Computed values

DFT (r2SCAN) gives CoFe₂Mn₃ in P2/m (remark: not the ground state; doubtful) a density of 9.150 g/cc, an average distance from each atom to its closest neighbor of 2.417 Å, a lattice constant a of 4.221 Å, a b lattice parameter of 2.423 Å, a c of 5.951 Å and a ∠(a, c) of the conventional cell of 90.40 deg.